| Formula | Case | Theory | Remark | Result |
|---|---|---|---|---|
| C11b-MoSi₂ (323) twin | - | LAK + Landauer transport | the same calculation in r2SCAN missed its lab check on pure metals' clean boundaries; sensitive to the cell, as the crystal has few channels | RA product 25.7 fΩ m²; average reflection probability R 74.1 %; Landauer conductance per unit area 0.02886 ×10¹⁵ S/m² |
| bare Cu(111) surface | reaction [C8H17S]* + HfCp(NMe2)3 → NMe2* + [C8H17S]Hf(C5H5)(NMe2)2 (HfCp(NMe2)3 = (cyclopentadienyl)tris(dimethylamido)hafnium) at a full inhibitor layer of 1-octanethiol (bound by OctSH → C8H17S* + ½ H2; 6.1 per nm²), 10 Pa gas pressure, 1.48 nm² cell | transition-state theory on r2SCAN+rVV10 | not checked against measurements; a surface atom is drawn up, over an unknown barrier; an inhibitor lifts off the surface, over an unknown barrier; from a constrained structure, not a true saddle; with estimated vibrations | Arrhenius E_a of the reaction from the adsorbed state at 250 °C 5.01 eV; log10 A (s⁻¹), reaction from the adsorbed state, 250 °C 12.7; common logarithm of the forward reaction rate coefficient (per second, from the adsorbed state) at 250 °C -35.5; lg of the reactive collision probability at the surface at 250 °C -51.1 |